First-principles data

YScSb (P4/nmm) by r²SCAN → theoretical density 5.521 g cm⁻³, mean distance to the closest neighbouring atom 3.090 Å, lattice parameter a 4.340 Å, c 8.165 Å, mean bond length between the Sb site and its 9 nearest neighbours 3.109 Å
Pd-Zn compound Pd3Zn (No. 221), (001) biaxial strain, ε = +0.75% by r²SCAN → theoretical density 10.98 g cm⁻³, mean distance to the closest neighbouring atom 2.731 Å, shortest Zn–neighbor distance in the first coordination shell 2.731 Å, first-shell Zn bond distance (max.) 2.758 Å, out-of-plane strain ε_⊥ for the (001) orientation -1.268 %
Ti-Nb-Co-Al compound TiNbCoAl5 (No. 123) by r²SCAN → theoretical density 4.644 g cm⁻³, mean distance to the closest neighbouring atom 2.666 Å, lattice parameter a 3.770 Å, c 8.419 Å, mean bond length between the Co site and its 12 nearest neighbours 2.723 Å
spinel CdO4V2 by r²SCAN (remark: not the ground state) → theoretical density 5.672 g cm⁻³, mean distance to the closest neighbouring atom 2.044 Å, lattice parameter a 8.670 Å, mean bond length between the Cd site and its 4 nearest neighbours 2.136 Å; vs experimental value: density = 5500 kg/m³, a = 8.68 Å (spinel)